Simulation summary

crystal & symmetry & system & theory & remark & theoretical band gap [eV] & lab value \\
\hline
MnHfSe4 & #12 & - & PBEsol+DMFT & - & 0.00 & - \\
AgPdSc2 & #225 & - & HSE06 & - & 0.00 & - \\
Fe5BGe2 & #140 & +3% biaxial strain parallel to (100) & r²SCAN & - & 0.00 & - \\
ScSiGe & Cmcm & - & SOGGA & - & 0.00 & - \\
TaNbAs2 & Imm2 & +2.4% biaxial strain in the (001) plane & B1WC & doubtful: the k-points may have missed a band edge, or a crossing of bands & 0.25 & - \\
Zr2TiS6 & P-31m & P-31m order with 67% unlike pairs & optB88-vdW & - & 0.51 & - \\
TiZrS4 & #10 & -3% biaxial strain parallel to (100) & TPSS & - & 0.00 & - \\
Al4In2As5Sb & #156 & external pressure of 2 GPa & AM05 & - & 0.50 & - \\
GaIn4Sb5 & #166 & external pressure of 2 GPa & EV93 & - & 0.00 & Ga0.2In0.8Sb (alloy, F-43m) at ambient pressure: band gap = 0.23 eV (polycrystal, 300 K, electrical and optical) \\
TaW2Sn & Ama2 & - & vdW-DF-cx & - & 0.00 & - \\
Pd3SeS3Te2 & P3m1 & on the lattice of Pt3SeS3Te2 & SCAN & - & 0.00 & - \\
AlGa5N3As3 & #156 & -2.4% biaxial strain parallel to (0001) & HSE06 & - & 0.00 & - \\